Q: What does LAK on r2SCAN geometries give for an O atom (bonded to 1 In and 3 Zn; 3.50 Å from the defect) at interstitial H (charge -1; as a hydroxyl; nearest metals Ga at 2.4 Å, In at 2.7 Å, In at 2.8 Å, Zn at 3.0 Å and In at 3.0 Å) in amorphous In-Ga-Zn oxide (In:Ga:Zn = 1:1:2) (remark: such values missed their lab check; a learned potential made the glass; it may ionize in a larger cell; metals trap two of the electrons, and in HSE06 such forms are almost never as stable as charge +1; includes a lasting rearrangement of the glass)?
A: The oxygen-17 quadrupolar coupling C_Q is 1.38 MHz.

Task: estimate the optB88-vdW//r2SCAN+rVV10 result for the reaction MoO2Br2 → MoO2Br* + Br* on hydroxylated monoclinic ZrO2(-111), with 4.5 bridging OH per nm² (1.33 nm² cell) (remark: r2SCAN+rVV10 missed its lab check on barriers; an approximate top, which may be no true saddle; an unconfirmed saddle).
Answer: ΔE‡ relative to the separated reactants -2.32 eV

Task: estimate the LDA result for wurtzite GaN with Mg on 16.7% of the cation sites and Zr on 16.7% of the cation sites (stress-free, one quasi-random Ga32Mg8Zr8N48 cell) (remark: not checked against measurements).
Answer: ε_⊥(0) relative to c at fixed strain 11.05 and clamped static relative permittivity along the c axis 14.11

Task: estimate the ωB97M-V without VV10//ωB97X-D3(BJ) result for gaseous MoCpH(CO)3 (name: tricarbonyl(cyclopentadienyl)hydridomolybdenum).
Answer: permanent electric dipole moment 3.72 D

Task: estimate the r2SCAN+rVV10 result for CF₃COOH on unpassivated NiAl(110) (1.08 intact molecules per nm²).
Answer: slab deformation energy 0.29 eV, deformation energy of the adsorbate 3.48 eV, interaction energy between the distorted adsorbate and distorted surface -5.15 eV and E_ads,nl (nonlocal dispersion part of the adsorption energy) -0.38 eV

Task: estimate the HSE06-D3(BJ)//r2SCAN+rVV10 result for the reaction ZrBr2* + 2 F* → Zr vacancy + ZrF2Br2(g) at a top Zr atom (originally bonded to 6 F) on β-phase ZrF₄(-111) (1.80 nm² supercell) (remark: not checked against measurements; a state may be metastable).
Answer: E_des of the etch product 2.11 eV

Task: estimate the r2SCAN+rVV10 result for a surface Ga atom (bonded to 3 O, and to C of the adsorbate; 1.0 Å below the adsorbate-free surface's top heavy atom) beside reacted GaMe3 (split into C2H6Ga (on O) and CH3 (on Ga)) on amorphous InGaZnO₄ bearing 6.9 OH groups per square nanometer (adsorbed at an areal density of 0.86/nm²) (remark: one small patch, and a learned potential made the glass; the surface is metastable, as it has a lower form; other products may be lower).
Answer: shortest Ga–O bond length 1.87 angstrom, distance from Ga to its farthest bonded O neighbor 1.96 angstrom and interatomic distance of the Ga-C bond (substrate to adsorbate) 1.95 angstrom

Task: estimate the r2SCAN+rVV10 result for wurtzite ZnO alloyed with Li and Sc at 4.17% and 4.17% of the cation sites, respectively (0 GPa, Zn₄₄Li₂Sc₂O₄₈ quasirandom supercell, single configuration, one polar domain) (remark: not checked against measurements).
Answer: elastic constant C11 200 GPa, elastic constant C12 126 GPa, elastic constant C13 112 GPa, elastic constant C33 199 GPa and elastic constant C44 36 GPa

Q: What does r2SCAN ΔSCF give for a Ga atom (neighbours O at 1.90, 1.91, 1.95 and 1.97 Å; H at 1.67 Å; nearest metal Zn at 2.88 Å; 1.67 Å from the defect) at interstitial H (charge -1; as H on metal; nearest metals Ga at 1.7 Å, Zn at 1.7 Å, In at 3.0 Å, Ga at 3.0 Å and In at 3.2 Å) in amorphous mixed oxide of indium, gallium and zinc in the atomic proportions 2:2:1 (remark: not checked against measurements; a learned potential made the glass; usually not the lowest form at this charge; includes a lasting rearrangement of the glass; without the cell's charged background, about 0.2 eV higher per unit of positive charge)?
A: The Ga 2p core-level shift (CLS) from the mean Ga binding energy in the pristine film is -0.17 eV.

Q: What does r2SCAN+rVV10 give for normal Ga-O bond near the interface of a-Al₂O₃ on a-InGa₃Zn₂O₈ (0.9 Å into the amorphous InGa3Zn2O8 from interface 2, total charge 0, reaction: Ga-O + H2O → Ga-OH + H-O) (remark: one path at one site in one model; not checked against measurements)?
A: The E_TS relative to neutral site + H₂O(g) is 0.63 eV and the ΔE_FS vs. neutral site + H₂O(g) is -0.18 eV.

Q: What does r2SCAN+rVV10 give for Ca-doped polar orthorhombic HfO₂ (Pca2₁) with Ca on 3.12% of cation sites and charge-compensating vacancies on 1.56% of O sites (mechanically free, single Hf₃₁CaO₆₃ SQS, monodomain, long axis as 1, polarization as 3, sign of P taken from the fluorite reference) (remark: not checked against measurements)?
A: The elastic constant C11 is 395 GPa, the elastic constant C22 is 400 GPa, the elastic constant C33 is 397 GPa, the elastic constant C23 is 131 GPa, the elastic constant C13 is 120 GPa and the elastic constant C12 is 154 GPa.

Task: estimate the PBEsol on HSE06 geometries result for interstitial Ru in monoclinic HfO2 (space group P21/c) (charge +1, spin 1/2, about Ci symmetry, nucleus: Ru with 4 O at 2.06 to 2.07 Å and 2 Hf at 2.52 Å, part of the defect and with the most spin) (remark: transition-metal guests' couplings missed their lab check; the orbital term is left out, and may be large).
Answer: isotropic hyperfine coupling constant a_iso for ruthenium-101 -168 MHz and axial HFC constant b for Ru-101 (A_parallel = a + 2b) -26.5 MHz

Task: estimate the PBEsol + non-self-consistent spin-orbit coupling on rescaled r2SCAN geometries result for an isolated 1.18 nm thick (001) slab of NbAs (niobium monoarsenide) (space group I4₁md) (8 atomic planes, different top and bottom terminations (top: Nb), ordered array of 8.3 N adatoms per nm² on the upper surface).
Answer: DOS(E_F) normalised by the number of atoms in the conductor 0.514 states/(eV atom)

Task: estimate the CCSD(T)//ωB97X-D3(BJ) result for the gas-phase DEA reaction C₂F₅Cl + e⁻ → C₂F₅ + Cl⁻ (parent molecule: chloropentafluoroethane) (remark: not checked against measurements).
Answer: thermochemical onset at 0 K 0.10 eV

Task: estimate the ωB97M-V//ωB97X-D3(BJ) result for the gas-phase dissociation InMe(OSiH3)⁻ → InMe⁻ + SiH3O (remark: not checked against measurements).
Answer: dissociation energy at 0 K 4.66 eV

Q: What does r2SCAN give for a pair made of the O interstitial and a substitutional S atom (Oᵢ–S(Ge)) in Ge (germanium) (at the measured lattice, charge 0, C1 symmetry, local vibrational mode: the highest of 4, an asymmetric Ge-O-Ge stretch)?
A: The Δω_harm (¹⁶O → ¹⁸O at the defect O) is -42.8 cm⁻¹.

Task: estimate the r2SCAN result for the Σ13 (31-40)[0001] symmetric tilt grain boundary in hcp Ti (remark: this method missed its lab check; a lower structure may exist).
Answer: GB energy 0.522 J/m² and excess volume per unit interface area 0.05 angstrom

Q: What does rev-vdW-DF2 give for B2 rhodium aluminide (space group Pm-3m) (remark: not checked against measurements)?
A: The harmonic-level free energy change on formation from the elements at 200 °C is -1.048 eV per atom, the harmonic-level free energy change on formation from the elements at 300 °C is -1.043 eV per atom and the harmonic-level free energy change on formation from the elements at 400 °C is -1.039 eV per atom.

Q: What does RPBE give for the C54-TiSi₂ grain boundary (asymmetric, (1 2 0)/(-1 5 0), 60° misorientation) (lattice parameters ordered a < b < c) (remark: not checked against measurements)?
A: The GB energy is 0.86 J/m².

Q: What does RPBE//rev-vdW-DF2 give for the elementary step Ir(CH₂CHCH₂)₃* → Ir(CH₂CHCH₂)₂(CH₂CHCH)* + H* at the Al/Ir-terminated (110) surface of IrAl (remark: the barrier may be too low, as DFT didn't follow the whole path; the reactant is unbound in this method, so this means little)?
A: The activation energy (E_a) relative to the adsorbed reactant state is 0.32 eV.

Task: estimate the ωB97M-V//ωB97X-D3(BJ) result for the gas-phase dissociation AlH2(iPr)⁻ → AlH(iPr)⁻ + H (remark: not checked against measurements).
Answer: dissociation energy at 0 K 2.73 eV

Q: What does PBEsol give for the band of the La-F stretch of F bonded to three La (one mode per cell) on fluorinated hexagonal La2O3(0001), with 15.0 F per nm² (1.2 nm² cell) (remark: such values missed their lab check in r2SCAN+rVV10; one of several forms of this termination; less sure, as it couples to atoms that were held)?
A: The harmonic wavenumber is 354 cm⁻¹.

Q: What does RPBE ΔSCF on r2SCAN+rVV10 geometries give for an N atom (in N2; bonded to N) of reacted N2O (split into N2 (on Ru) and O (on Al and Ru)) on clean RuAl(110) surface (adsorbed at an areal density of 1.00/nm²) (remark: its lab check passed, but had no case like this; other products may be lower)?
A: The binding energy E_b of the nitrogen 1s level with respect to the Fermi energy after calibration to one experimental line is 398.48 eV.

Q: What does r2SCAN give for a pair made of an O monovacancy and F substituting for O (V(O)–F(O)) in HfZrO₄ (hafnium zirconate) (space group Pc) (ordered alloy, lowest-energy configuration for each charge state) (remark: not checked against measurements)?
A: The defect relaxation volume for q = 0 is 0.0 Å^3.

Q: What does rev-vdW-DF2 give for an ordered monolayer of the phosphonic acid C18H39O3P (R-PO(OH)2 → RPO3H* + ½ H2, R = octadecyl) on clean Mo(110) single-crystal surface (packing density 4.09 molecules/nm², 2 per supercell) (remark: this kind of calculation missed its lab check; such tilts were far too large)?
A: The mean tilt angle θ of the tails relative to the surface normal is 46.5 degrees.

Q: What does PBEsol on HSE06 geometries give for W substituting for Si (W(Si)) in 4H-carborundum (4H polytype, charge 0, spin 1, on the quasi-cubic site of Si, about C3v symmetry, nucleus: Si with 4 C at 1.87 to 1.91 Å, 3.03 Å from the atom with the most spin, mean of 3 alike) (remark: the isotropic part lacks core polarization)?
A: The isotropic part of the ²⁹Si hyperfine tensor is -38.6 MHz and the anisotropic ²⁹Si hyperfine constant b (A∥ = a + 2b) is -1.33 MHz.

Task: estimate the r2SCAN+rVV10 result for one magnesium atom on a suspended hexagonal BN single layer with a four-atom nanopore centred on a missing B site, its three neighbours also missing (as-landed position, N_sheet = 68 with PBC).
Answer: highest occupied molecular orbital (HOMO) energy with respect to the vacuum on the atom's side of the sheet -4.41 eV and lowest unoccupied level relative to vacuum on the atom side -2.56 eV

Task: estimate the PBEsol + non-self-consistent spin-orbit coupling on rescaled r2SCAN geometries result for an isolated 1.03 nm thick (110) slab of AlPt (space group P2₁3) (18-layer slab, Al-terminated on both sides, surface layer 0.65 Å above the next Al/Pt layer before relaxation).
Answer: N(E_F) 0.345 states/(eV atom)

Q: What does r2SCAN+rVV10//rev-vdW-DF2 give for the reaction MoO2I* → MoO2* + I* on Si-terminated hexagonal MoSi2(10-11) (remark: this method puts whole depositions too far uphill; the surface itself rearranges)?
A: The energy change of the surface reaction, each species adsorbed on its own is -0.12 eV.

Q: What does r2SCAN+rVV10 give for the reaction H2Se(g) → SeH* + H* (dissociative adsorption) at neighbouring atoms of two dimers in one row (bare Si and bare Si) on clean Si(001) 2×1 (2.36 nm² supercell) (remark: this method missed its lab check on barriers; a state with two lone dangling bonds may have a lower, spin-polarized form; no saddle was found)?
A: The activation energy relative to the initial point of the path is 0.00 eV.

Task: estimate the r2SCAN on r2SCAN+rVV10 geometries result for a surface Al atom (bonded to 3 O, and to O of the adsorbate; 0.3 Å above the adsorbate-free surface's top heavy atom; one of 2 alike) beside intact adsorbed CoCp(CO)2 on clean (0001) face of Al₂O₃ in the alpha phase (adsorbed at an areal density of 0.73/nm²).
Answer: Bader charge on Al in the ground state 2.48 e and Bader charge on Al in the core-hole state, including the charge of the hole 2.96 e

Q: What does B3LYP-D4/C-PCM give for the first-formed intermediate in the aqueous reaction of H₃PO₄ with the SiO₂ model cluster Si(OH)F₂-OSiH₃ that cleaves the silicon–oxygen bond (3 further explicit waters, etchant at 1 mol/L, associative path; at this point: adduct)?
A: The Si–O distance to the leaving group is 1.668 angstrom.